Calculated properties

formula; symmetry; functional; hole mass (along b) [m_e]; hole mass (along c) [m_e]
MoOF; C2/m; r²SCAN+U+rVV10; 3.0; 3.8